Simulation summary

[LAK on r²SCAN geometries] amorphous In-Ga-Zn oxide (In:Ga:Zn = 1:4:1), O atom (bonded to 3 Ga; 3.90 Å from the defect) at interstitial H (charge -1; as a hydroxyl; nearest metals Ga at 2.4 Å, Ga at 2.5 Å, Ga at 2.6 Å, Ga at 3.0 Å and In at 3.1 Å) (remark: such values missed their lab check; a learned potential made the glass; metals trap two of the electrons, and in HSE06 such forms are almost never as stable as charge +1): ¹⁷O C_Q = 3.96 MHz
[LAK on r²SCAN geometries] amorphous In-Zn-O with In:Zn = 1:1, O atom (bonded to 4 In; 3.08 Å from the defect) at an O vacancy (charge +2; the missing O was bonded to 4 In; nearest metals In at 2.3 Å, In at 2.5 Å, In at 2.7 Å, In at 2.8 Å and Zn at 3.1 Å) (remark: such values missed their lab check; a learned potential made the glass; includes a lasting rearrangement of the glass): ¹⁷O C_Q = 2.06 MHz